Simulation summary

## ordered RbSr₀.₅Ca₀.₅Br₃ (P2₁/c)
r2SCAN+rVV10 results
density of states effective mass for electrons: 0.35 m0
effective DOS Nc (T = 300 K): 5.3e+18 cm⁻³
energy separation to the next conduction band: 0.53 eV
mh: 9.2 m0
hole DOS mass mdh: 9.2 m0
valence-band effective DOS at 300 K: 7e+20 cm⁻³